Calculated properties

When the As–H complex (As_Si–Hᵢ) in low quartz (SiO₂) (net magnetization 1 μB (q = +1), 0 μB (q = 0), metastable geometry for q = +1) is calculated with r²SCAN (remark: it has rearranged away from the named sites; one charge is never the lowest (negative U); from an extrapolated curve; such barriers missed their lab check, and real ones can be far lower), the ΔEb for hole capture, q = 0 (classical, from potential energy curves along the configuration coordinate) is 0.07 eV and the activation barrier for capture of a hole at charge 0, Marcus model is 0.08 eV.
When interstitial-site N at the 70° asymmetric boundary joining (10 -6 -4 1) and (8 -6 -2 -9) grain surfaces in Ru (hcp) (MLIP stability rank 1/130 (rank 1 most stable), solute coverage 0.99 atoms/nm²) is calculated with r²SCAN, the smallest distance between an nitrogen atom and any ruthenium atom is 1.94 Å, the Bader-analysis charge state of the nitrogen solute (negative = electrons gained) is -1.02 e and the N solute Voronoi volume is 10.3 Å^3.
We ran HSE06 ΔSCF on r2SCAN geometries on an O atom (neighbours In at 2.00 Å (which has 6 O), In at 2.10 Å (6 O), In at 2.10 Å (5 O); 3.4 Å from the defect) at an O vacancy (charge 0; the missing O was bonded to 2 In and 2 Zn; nearest metals Zn at 1.6 Å, In at 1.7 Å, In at 2.4 Å, Zn at 2.4 Å and Zn at 3.7 Å) in a-InGaZnO (In:Ga:Zn = 2:1:3) (remark: not checked against measurements; a learned potential made the glass) and found that its O 1s core-level shift (CLS) from the mean O binding energy in the pristine film is -0.58 eV.
When an As substitutional on Al (As_Al) in 2H-AlN (q = -2, with off-site relaxation of the arsenic atom) is calculated with HSE06 (partly with r2SCAN force constants) + T-matrix (remark: not checked against measurements; the defect's scattering is probably a little low; a weak resonance can come from the cell's size; from a small supercell, whose images affect the defect strongly), the resonance frequency for phonon scattering is 2.8 THz.
We ran LAK with a full core hole on r2SCAN geometries on an O atom (neighbours Zn at 1.98 Å (which has 4 O), Zn at 2.00 Å (4 O), Zn at 2.06 Å (4 O), Zn at 2.09 Å (4 O)) in amorphous InZnO_x (In/Zn = 1/3) (sample 1, generated by quenching, no defect introduced, smeared by 1 eV, energy axis anchored to the peak position measured for ZnO) (remark: not checked against measurements; a learned potential made the glass) and found that its oxygen K-edge photoabsorption cross section at peak 1 of 3 is 1.14 Mb, its X-ray absorption cross-section σ at the 2nd of 3 O K-edge peaks is 0.57 Mb and its photoabsorption cross-section σ at the 3rd of 3 O K-edge peaks is 0.40 Mb.
When the gas-phase reaction AlF3(py) → AlF3 + pyridine (py: pyridine) is calculated with PBE0-D3(BJ) (remark: this method missed its lab check), the bond strength as the dissociation enthalpy at T = 298 K is 180.6 kJ mol⁻¹ and the entropy change of the reaction at 298 K and 1 bar is 151 J/(mol K).
We ran B2GP-PLYP-D3(BJ)//ωB97X-D3(BJ) on gaseous In(PH3)⁻ (triplet, anion of: (phosphine)indium) (remark: the singlet is spin-contaminated, so the true gap is probably about twice this) and found that its electronic energy of the singlet state with respect to the triplet state is 0.12 eV.
When an Al atom (bonded to 4 O at 1.77 to 1.78 Å; 4.5 Å into the amorphous Al2O3 from the interface) in a stack of Al₂O₃ on In₀.₅Ga₀.₅As(001) (As-term.) is calculated with r2SCAN ΔSCF on HSE06 geometries (remark: atoms' shifts narrowly missed their lab check; one small model of the interface; the alloy is an ordered stand-in; the frozen core made Al's shifts 12% off in test molecules), the Al 2p core-electron binding energy shift (ΔCEBE), with the a-Al₂O₃ interior average set to zero is 0.17 eV.
We ran HSE06 (partly with r2SCAN force constants) + T-matrix and Boltzmann transport on oxygen vacancies in ZnInGaO₄ [#160] (ordered model, O site with 1 Ga and 3 Zn neighbors, q = +2, without phonon-carrier scattering, isotropic average) (remark: the same calculation in r2SCAN missed its lab check on dopants that give free carriers; the defect's scattering is probably a little low; the real, disordered material conducts heat much less well; a lower structure may have been missed; this charge state may not be the stable one) and found that its lattice thermal conductivity at 300 K for a defect concentration of 1 × 10¹⁷ cm⁻³ is 25.4 W m⁻¹ K⁻¹, its phonon thermal conductivity at 300 K and a defect density of 1 × 10¹⁸ cm⁻³ is 25.2 W m⁻¹ K⁻¹, its phonon thermal conductivity at 300 K and a defect density of 1 × 10¹⁹ cm⁻³ is 24.0 W m⁻¹ K⁻¹, its κph (T = 300 K, N_def = 1 × 10²⁰ cm⁻³) is 18.5 W m⁻¹ K⁻¹ and its lattice thermal conductivity κL (300 K, 1e21 defects/cm³) is 9.88 W m⁻¹ K⁻¹.
When a Ga atom (bonded to 4 O at 1.80 to 1.89 Å) (the higher in coupling of 2 such) in amorphous GaZnO_x (Ga/Zn = 2/1) (melt-quench model no. 2, without defects) is calculated with r²SCAN (remark: such values missed their lab check; a learned potential made the glass; the sign means little, as η is near 1), the ⁷¹Ga quadrupolar coupling constant C_Q is -11.0 MHz and the EFG asymmetry parameter η is 0.96.
We ran r2SCAN+rVV10 on the 8-formula-unit anatase TiO₂ cell containing 1 substitutional Lu_Ti and 1 interstitial H_i (lowest in energy of the configurations sampled, Cm structure relaxed to zero stress, undistorted anatase axes a ≤ b) (remark: not checked against measurements; includes local shifts around the defects) and found that its average polar displacement of Ti along a is 0.000 Å, its site-averaged Ti polar displacement δb is 0.036 Å and its mean Ti polar displacement ⟨uc⟩ is 0.028 Å.
We ran r2SCAN+rVV10 on rescaled rev-vdW-DF2 geometries on substitutional Ag at the Ta site 0.8 Å below the Si-terminated TaSi₂(10-12) surface (remark: the same calculation in rev-vdW-DF2 missed its lab check on pure metals) and found that its E_sub (Ag replacing Ta, solid Ag and Ta as references) is 2.09 eV and its solute segregation energy (zero at the corresponding site 4.2 Å deep, negative where this site is more stable) is -1.98 eV.